formula & case & method & remark & result \\
\hline
a-SiO$_{2}$ with an OH site density of 4.1 sites/nm² & reaction [C4H10O3P]* + Ru(tmm)(CO)3 → [C4H10O3P]Ru(tmm)(CO)2* + CO (Ru(tmm)(CO)3 = tricarbonyl(trimethylenemethane)ruthenium) at a full inhibitor layer of butylphosphonic acid (bound by BuPO3H2 + OH* → PC4H10O3* + H2O; 3.4 per nm²), less one molecule per cell,, 1.45 nm² cell, gas at 10 Pa & transition-state theory on HSE06-D3(BJ)//r2SCAN+rVV10 & not checked against measurements; one patch of a glass that a learned potential made; the slab has a lower form; with estimated vibrations & Arrhenius activation energy for desorption of the gaseous product at 250 °C 0.24 eV; log10 of the first-order rate constant for desorption of the gaseous product in s⁻¹ at 250 °C 12.8 \\
a-HfO$_{2}$ with an OH site density of 6.7 sites/nm² & reaction O-H* + Ru(EtCp)2 → O-Ru(EtCp)* + EtCpH (Ru(EtCp)2 = bis(ethylcyclopentadienyl)ruthenium) at a full inhibitor layer of bis(dimethylamino)dimethylsilane (bound by SiMe2(NMe2)2 + H* → SiC4H12N* + C2H7N; 1.7 per nm²), 1.19 nm² cell, gas at 10 Pa & transition-state theory on optB88-vdW//r2SCAN+rVV10 & not checked against measurements; a surface atom is drawn up, over an unknown barrier; one patch of a glass that a learned potential made; the separated products may be too high; with estimated vibrations & Arrhenius activation energy for desorption of the gaseous product at 250 °C 0.75 eV; log10 of the first-order rate constant for desorption of the gaseous product in s⁻¹ at 250 °C 11.5 \\
non-crystalline Si$_{3}$N$_{4}$ with areal densities of 4.3 F and 4.3 NH per square nanometre & reaction N-H* + HfCp(NMe2)3 → N-Hf(C5H5)(NMe2)2* + HNMe2 (HfCp(NMe2)3 = (cyclopentadienyl)tris(dimethylamido)hafnium), 1.16 nm² cell, gas at 10 Pa & transition-state theory on r2SCAN+rVV10 & not checked against measurements; its edge-sharing tetrahedra may be unusually reactive; one patch of a glass that a learned potential made; other bonds change too; the slab has a lower form & Arrhenius activation energy for desorption of the gaseous product at 250 °C 0.72 eV; log10 of the product desorption prefactor in s⁻¹ (250 °C) 19.8; log10 of the first-order rate constant for desorption of the gaseous product in s⁻¹ at 250 °C 12.8 \\
a-Al$_{2}$O$_{3}$ with an OH site density of 7.2 sites/nm² & reaction [C2H3O2]* + Mo(MeCp)(CO)2(NO) → [C2H3O2]Mo(MeCp)(CO)(NO)* + CO (Mo(MeCp)(CO)2(NO) = dicarbonyl(methylcyclopentadienyl)(nitrosyl)molybdenum) at a full inhibitor layer of acetic acid (bound by AcOH + OH* → C2H3O2* + H2O; 5.4 per nm²), less one molecule per cell,, 1.11 nm² cell, gas at 10 Pa & transition-state theory on ωB97M-V//r2SCAN+rVV10 & not checked against measurements; one patch of a glass that a learned potential made; the reference layer relaxed to a lower form; the slab has a lower form; with estimated vibrations & Arrhenius activation energy for desorption of the gaseous product at 250 °C 0.17 eV; log10 of the first-order rate constant for desorption of the gaseous product in s⁻¹ at 250 °C 12.2 \\